DFT results

When Ti4In3 [#191] is calculated with r2SCAN meta-GGA, the Ti 3d partial density of states at the Fermi level per eV per Ti atom is 0.66, the In 5s partial density of states at the Fermi level per eV per In atom is 0.014 and the In 5p partial density of states at the Fermi level per eV per In atom is 0.081.